Calculations on an O atom (bonded to 3 Al at 1.74 to 1.90 Å; 2.6 Å from the defect's centre; 4.7 Å into the amorphous Al2O3 from the other interface) at an O vacancy (charge +2; 5.4 Å into the amorphous Al2O3 from the interface) in a stack of amorphous Al2O3 on β-Ga2O3(-201) with r2SCAN ΔSCF on HSE06 geometries (remark: atoms' shifts narrowly missed their lab check; one small model of the interface; the glass has partly ordered; includes a wider rearrangement of the stack; atoms move off their sites; includes this model's interface dipole) yield an O 1s binding-energy shift (ΔEB) with respect to the average line in the β-Ga2O3 without the defect of 0.68 eV. Calculations on 1T-HfS2 (monolayer, free-standing), defect: Sn adatom with HSE06 (remark: depends on the cell's size; not checked against measurements) yield a neutral defect formation energy (α-tin reference) of 1.72 eV. Calculations on an O atom (bonded to 3 Ga at 1.85 to 1.93 Å) in amorphous Ga-Zn oxide (Ga:Zn = 2:1) (defect-free, quenched sample 4) with r2SCAN with semicore states (remark: such values missed their lab check; a learned potential made the glass) yield an oxygen-17 quadrupolar coupling C_Q of 5.10 MHz. Calculations on Al on C's site next to S on C's site in C (Fd-3m) (in its lowest form at each charge) with DD-r2SCAN yield a lowest principal value of the elastic dipole tensor for q = +1, EF = E_VBM (positive = expansive) of 34.4 eV, an intermediate principal value of the elastic dipole tensor (positive = expansive) for charge state +1, Fermi level at the VBM of 56.0 eV and an elastic dipole tensor, max. principal value (q = +1, EF at VBM, > 0 for expansion) of 56.0 eV. With DD-RSH-CAM, we obtain for interstitial tantalum in hexagonal La2O3 (remark: a lower state may be missing; spin-orbit coupling matters here, and is left out; less sure for a partly filled d or f shell; r2SCAN misplaces the host's 4f levels; the host's gap may be too wide; this method missed its lab check) a (0/-1) acceptor level above the valence band of 5.54 eV and a (0/-1) acceptor level below the conduction band of 0.69 eV. With LAK with a full core hole on r2SCAN geometries, we obtain for an O atom (neighbours Ga at 1.82 Å (which has 4 O), Ga at 1.89 Å (5 O), Zn at 1.97 Å (5 O)) in amorphous In-Ga-Zn-O (In:Ga:Zn = 1:3:2) (melt-quench model no. 6, without defects, 1 eV smearing, energy calibration from the experimental ZnO peak position) (remark: not checked against measurements; a learned potential made the glass) a peak absorption cross section at the oxygen K edge (1st peak out of 3) of 1.25 Mb, a X-ray absorption cross-section σ at the 2nd of 3 O K-edge peaks of 0.49 Mb and an O K-edge NEXAFS cross section at the 3rd of 3 maxima of 0.60 Mb. With HSE06 ΔSCF on r2SCAN geometries, we obtain for the metal atom (of those within 4 Å) whose 1s level changes most at an O vacancy (charge +2) in indium zinc oxide (amorphous, 1 In per 1 Zn) (remark: not checked against measurements; a learned potential made the glass; without the cell's charged background, about 0.2 eV higher per unit of positive charge; some sites include a lasting rearrangement of the glass) an average Zn 2p chemical shift at 17 zinc sites from the mean zinc binding energy in the defect-free film of 0.62 eV, a minimum Zn 2p core-level shift (CLS) across 17 Zn sites, referenced to the mean Zn binding energy in the defect-free film of -0.05 eV, a XPS binding-energy shift of Zn 2p from the zinc average in the defect-free film (highest value among 17 sites where the probed atom is Zn) of 1.17 eV, a ΔEB(Zn 2p) relative to the Zn average in the defect-free film (mean of the 7 sites coordinated to 3 O) of 0.87 eV and a ΔEB(Zn 2p) relative to the Zn average in the defect-free film (mean of the 10 sites coordinated to 4 O) of 0.45 eV. With B3LYP-D4/C-PCM, we obtain for the third transition state in the aqueous cleavage of the Si-O bond of SiF3-OGa(OH)2(H2O) (a cluster model of a silicate of Ga) by acid hydrolysis with H3O⁺ (3 further explicit waters, etchant at 1 mol/L, associative path; at this point: 2 H transfers) a Si–O(leaving group) distance of 1.655 angstrom and a magnitude of the imaginary wavenumber of 406 cm⁻¹. With PBEsol ΔSCF on HSE06 geometries, we obtain for an O atom (bonded to 3 Al at 1.77 to 1.80 Å; 2.5 Å from the defect's centre; 3.7 Å into the amorphous Al2O3 from the interface) at interstitial O (charge -2; 2.8 Å into the amorphous Al2O3 from the interface) in a stack of amorphous Al2O3 on an amorphous InGa3Zn2O8 substrate (remark: atoms' shifts narrowly missed their lab check; one small model of the interface; includes a wider rearrangement of the stack) an O 1s core-electron binding energy shift (ΔCEBE), zeroed at the interior average of the amorphous Al2O3 film without the defect of -1.41 eV, a ΔE_init(O 1s) relative to the mean binding energy inside defect-free a-Al2O3 of -1.49 eV and a final-state term in ΔEB(O 1s), taking the interior mean of the defect-free amorphous Al2O3 as zero of 0.08 eV. With r2SCAN, we obtain for a substitutional beryllium impurity at the ruthenium site in tetragonal Al3Ru2 (I4/mmm, tetragonal) a local magnetic moment on Be of 0 μ_B, a relaxation volume of -0.7 Å3, a closest Be-Al contact of 2.58 angstrom and a closest Be-Ru contact of 2.74 angstrom. With LAK on r2SCAN geometries, we obtain for an O atom (bonded to 4 Zn at 1.94 to 2.04 Å) in indium zinc oxide (amorphous, 1 In per 2 Zn) (defect-free quenched configuration #7) (remark: such values missed their lab check; a learned potential made the glass; the sign means little, as η is near 1) an oxygen-17 quadrupolar coupling C_Q of 1.25 MHz. With HSE06, we obtain for zinc substituting for hafnium near the interface of amorphous HfO2 on amorphous InGaZn4O7 (at a depth of 5.9 Å in amorphous HfO2 from interface 1, 6-fold coordinated by O) (remark: one site in one model; a metastable level; includes a wider rearrangement of the stack; involves a charge at which the stack's own anions bond to each other; not converged with the cell's size; this method missed its lab check) a 0/-1 trap level above the valence band edge of amorphous InGaZn4O7 of 2.24 eV, a (0/-1) charge transition level below the CBM of amorphous InGaZn4O7 of 0.23 eV, a 0/-1 trap level above the valence band edge of amorphous HfO2 of 2.12 eV and a (0/-1) charge transition level below the CBM of amorphous HfO2 of 3.44 eV. With LDA, we obtain for the polar Pca2₁ phase of Hf0.5Zr0.5O2 with 12.5 cat.% Al and 6.25 cat.% Mo (cell and ions relaxed to zero stress, single Hf13Zr13Al4Mo2O64 SQS cell, single-domain state, 1 along the long axis, 3 along P measured from the fluorite phase) (remark: not checked against measurements) a film piezoelectric modulus d33,f under substrate clamping, along c of -8.19 pm/V. With RPBE, we obtain for F diffusion along the Σ13 (510)[001] symmetric tilt grain boundary in bcc W (remark: the same calculation in r2SCAN missed its lab check) a substitutional F energy relative to the most stable F site there of 0.17 eV and a relative energy of interstitial F, referenced to the most stable F state there of 0.00 eV. With HSE06, we obtain for a substitutional manganese impurity at the titanium site in rutile TiO2 (μ_tot(q = -1) = 4 μB, μ_tot(q = -2) = 5 μB) (remark: the carrier changes its orbital on the way; depends on the cell's size; the host also self-traps holes; such barriers missed their lab check, and real ones can be far lower) a Marcus barrier height for hole trapping at the defect with charge -2 of 0.25 eV. With r2SCAN, we obtain for an O atom (bonded to 1 In and 2 Ga; 2.53 Å from the defect) at an O vacancy holding one H (charge -1; as H on metal; the missing O was bonded to 3 In and 1 Ga; nearest metals In at 1.6 Å, Ga at 1.7 Å, In at 2.4 Å, In at 2.4 Å and Ga at 3.6 Å) in indium gallium oxide (amorphous, 1 In per 1 Ga) (remark: such values missed their lab check; a learned potential made the glass; metals trap two of the electrons, and in HSE06 such forms are almost never as stable as charge +1) an oxygen-17 quadrupolar coupling C_Q of 4.65 MHz and an asymmetry parameter η of the electric field gradient tensor of 0.66. With PBEsol, we obtain for the band of the C-H stretch of CH3 bonded to N (the highest in wavenumber of 3 such; 2 modes per cell) at the reacting site after the step SiMe3* → SiMe2* + Me* (earlier: SiMe3(NMe2) dissociates at its bond to NMe2) on Ru(0001) (clean) (in-plane cell area of 1.0 nm²) (remark: the product may have lower forms) a mean length of the bonds involved in the stretch of 1.110 angstrom. Calculations on a free-standing (-111) film of 6 cation layers cut from monoclinic (P21/c) HfO2 (bare, doped with 2 N for O and 1 O vacancy per 44 Å² cell, dopants in the second cation layer) with r2SCAN+rVV10 (remark: not checked against measurements; includes a move of the O vacancy to the surface) yield a solution energy with NH3 consumed and H2O released of 2.917 eV per N and a ΔE_vac(doped) − ΔE_vac(undoped) with ΔE_vac taken as dopant-side face minus far face of -0.55 eV. Calculations on a surface Pt atom (bonded to 9 Pt, and to Ga of the adsorbate; level with the adsorbate-free surface's top heavy atom; one of 3 alike) beside reacted GaEt3 (split into C2H5Ga (on Pt) and 2 × C2H5 (on Pt)) on bare Pt(111) (coverage 0.94 per nm²) with r2SCAN ΔSCF on r2SCAN+rVV10 geometries (remark: its lab check passed, but had no case like this; other products may be lower) yield a binding energy of the Pt 4f7/2 photoemission line (zero at the Fermi level, calibrated using one measured line) of 71.07 eV, a Pt 4f7/2 BE shift from the substrate signal of 0.01 eV, an initial-state contribution to the substrate-referenced platinum 4f7/2 binding-energy shift of -0.29 eV and a final-state term of ΔEB(Pt 4f7/2) relative to the substrate peak of 0.30 eV. Calculations on Cd on Mg's site in MgZn7Se8 (F-43m) (an ordered alloy) with HSE06 yield a r_min(Cd–Se), charge state q = 0 of 2.59 angstrom and a Cd dopant offset from the lattice site at q = 0 of 0.02 angstrom. With PBE0-D3(BJ)/SMD//B3LYP-D4, we obtain for the aqueous oxidation of the Si-Si bond of SiF3-Si(SiH3)(GeH3)2 (a cluster model of SiGe) by H2O2 (3 further explicit waters, etchant at 1 mol/L, multistep oxidation) (remark: this method missed its lab check) a G(reactant complex) − G(separated reactants) at 25 °C of 34.9 kJ/mol, a Gibbs free energy difference ΔG at 25 °C of transition state 1 (Si-O formation accompanied by H transfer) with respect to the sum of the isolated reactants of 37.2 kJ/mol, a Gibbs free energy change for forming the intermediate adduct from the separated reactants at 25 °C of 31.5 kJ/mol, a Gibbs energy of the second transition state relative to the separated reactants (2 Si-O bonds form, Si-Si breaks, O-O breaks and H transfer, 25 °C) of 47.3 kJ/mol and a Gibbs energy ΔG of the post-reactive complex relative to the reactants at infinite separation (25 °C) of -468.7 kJ/mol. Calculations on a nitrogen–sulfur defect pair (N_{As}–S_{As}) in zinc-blende GaAs (charge 0, spin 1/2, about Cs symmetry, nucleus: Ga with 1 N at 2.08 Å, 2 As at 2.55 Å and 1 S at 2.72 Å, with the most spin) with PBEsol on HSE06 geometries (remark: this charge is never the stable one; probably depends on the cell's size; the isotropic part lacks core polarization) yield a ⁶⁹Ga isotropic hyperfine coupling of 1667 MHz and a ⁶⁹Ga anisotropic hyperfine parameter b (A∥ = a + 2b) of 12.6 MHz. Calculations on the reaction O-H* + SiH3(NiPr2) → O-SiH3* + HNiPr2 (first ligand exchange) on β-Ga2O3(010) terminated by 5.8 singly coordinated and 5.8 bridging OH per nm² (in-plane supercell area of 1.37 nm²) with RPBE//r2SCAN+rVV10 (remark: r2SCAN+rVV10 missed its lab check on barriers; other bonds change too) yield an E(TS) − E(adsorbed reactants) of 0.50 eV, an ETS relative to the separated reactants of 0.90 eV, an E(TS) − E(adsorbed products) of 1.03 eV and a largest energy rise from any state to any later state along the reaction coordinate, including product desorption of 0.90 eV. Calculations on the reaction La* + 3 F* + 3 iPrOH(g) → La vacancy + La(OiPr)3(g) + 3 HF(g) at a top La atom (originally bonded to 9 F) on LaF3(0001) surface (surface area of 1.33 nm² per cell) with r2SCAN+rVV10 (remark: this method missed its lab check on which materials etch) yield a total reaction energy per atom removed of 8.24 eV.